- SiH2I(ads) → SiHI(ads) + H(ads) on tetragonal MoSi2(110) (Mo/Si termination): rev-vdW-DF2 stretched Si-H bond length in the TS geometry (bond breaking) 2.36 Å, modulus of the imaginary harmonic frequency of the transition structure on a rigid slab 69 cm⁻¹, net Bader charge of the adsorbate at the transition state -0.47 e, zero-point energy correction to the forward activation energy -0.08 eV
- bond scission of adsorbed SiH2Cl2 that gives SiHCl2* and H* on molybdenum (111): rev-vdW-DF2 (remark: it probably has a faster way to split) stretched Si-H bond length in the TS geometry (bond breaking) 2.20 Å, modulus of the imaginary harmonic frequency of the transition structure on a rigid slab 354 cm⁻¹, net Bader charge of the adsorbate at the transition state -0.89 e, zero-point energy correction to the forward activation energy -0.04 eV
- reaction SiH* → H* + Si* on Si-terminated C49-TiSi2(021) (axes a < c < b): rev-vdW-DF2 stretched Si-H bond length in the TS geometry (bond breaking) 2.14 Å, modulus of the imaginary harmonic frequency of the transition structure on a rigid slab 139 cm⁻¹, net Bader charge of the adsorbate at the transition state -0.37 e, zero-point energy correction to the forward activation energy -0.07 eV
- the reaction SiH2Cl2* → SiHCl2* + H* on Co/Si-terminated CoSi(100) precovered with 8.5 Cl per nm², 1.17 nm² cell: rev-vdW-DF2 (remark: the surface itself rearranges; getting through the layer probably has a higher barrier) stretched Si-H bond length in the TS geometry (bond breaking) 2.12 Å, modulus of the imaginary harmonic frequency of the transition structure on a rigid slab 425 cm⁻¹, net Bader charge of the adsorbate at the transition state -0.05 e, zero-point energy correction to the forward activation energy -0.07 eV